Formula, Symmetry, Case, Method, Remark, Energy of formation [eV/atom]
ZrGeSi, Fdd2, -, MS2, doubtful: it includes the strain energy of another functional's geometry, -0.5
Nb₄CNO₂, R-3m, superlattice with a 1 + 1 repeat, MACE-MPA-0 (machine-learned potential), doubtful: it relaxed to a cell whose proportions differ from the given one's by over 8%, -1.2
PtNiGe₂ (platinum nickel germanide), Pmc2₁, -, PBE, -, -0.4
NiPd intermetallic, P4/mmm, superlattice with a 3 + 3 repeat, revPBE, doubtful: it includes the strain energy of another functional's geometry, 0.1
Ca₄AsPO, I4mm, superlattice with a 1 + 1 repeat, PW91, doubtful: it includes the strain energy of another functional's geometry, -1.8
TaNbAsP, Pmm2, superlattice with a 4 + 4 repeat, SevenNet-0 (machine-learned potential), -, -0.7
Ga2AlInSb4, Pmm2, 1 + 1 superlattice, PBE, -, -0.1
HfWN₂ (hafnium tungsten nitride), P-6m2, -, PBEsol, -, -1.1